Crystal & Space group & Functional & Remark & Calculated band gap [eV] \\
\hline
C$_{4}$H$_{7}$LiO$_{2}$ & P2$_{1}$/c, #14 & DFT-HSE06 & - & 7.00 \\
Sr$_{4}$CuRh$_{2}$O$_{9}$ & C2, #5 & DFT-r2SCAN & - & 0.00 \\
BaDyFe$_{2}$O$_{5}$ & Pmma, #51 & DFT-HSE06 & 4f levels left out & 1.94 \\
Ba$_{4}$PIBr$_{2}$ & P2/m, #10 & DFT-HSE06 & - & 0.00 \\
TlMgTeI & P3m1, #156 & DFT-HSE06 & - & 2.44 \\
AgPdV$_{2}$S$_{4}$ & P$\bar{3}$m1, #164 & DFT-r2SCAN & - & 0.00 \\
LiAg$_{3}$Np$_{2}$S$_{6}$ & C2/m, #12 & DFT-HSE06 & - & 1.57 \\
Ba4TiRe2O12 & R-3m & DFT-HSE06 & - & 0.50 \\
Fe$_{3}$OF$_{5}$ & P2$_{1}$, #4 & r²SCAN+U & - & 1.32 \\
Cs$_{2}$LiSrBr$_{5}$ & Cmc2$_{1}$, #36 & DFT-HSE06 & - & 5.50 \\
FrNp2O6 & P-1 & DFT-HSE06 & - & 3.04 \\
Sr$_{3}$FeN$_{3}$ & Cmcm, #63 & DFT-HSE06 & - & 1.36 \\